DFT results

crystal, symmetry, case, theory, remark, result, experiment
SiC, P3m1, shear strain of +2.25% between the [11-20] and [0001] directions, LDA, -, hole mass (harmonic mean over directions) 0.621 m_e; median energy of the optical transitions 7.307 eV; energy relative to the unstrained cell 2.613 meV/atom; shear stress 3.660 GPa, "SiC (6H, P63mc): hole mass 1 m_e (p-type, Hall measurements)"
LiAg2SbCl6, R3, -, r²SCAN-L, doubtful, hole mass (harmonic mean over directions) 2.386 m_e, -
C2H3AuClN, P21/m, at 0.5 GPa, TPSS, -, hole mass (harmonic mean over directions) 2.540 m_e, -
NaNCO, R3m, -, LDA, -, hole mass (harmonic mean over directions) 2.144 m_e, -
C28H12F4N4O2S2, P-1, at 2 GPa, HSE06+D3(BJ), doubtful, hole mass (harmonic mean over directions) 1.061 m_e, -
SiCl4, I-43m, -, r²SCAN+D3(BJ), -, hole mass (harmonic mean over directions) 2.098 m_e; median energy of the optical transitions 11.09 eV, -
TiSn3S8, P3m1, -, r²SCAN+D3(BJ), -, hole mass (harmonic mean over directions) 1.433 m_e, -
Al5AsSb4, I-4, -, TASK, -, hole mass (harmonic mean over directions) 0.244 m_e, -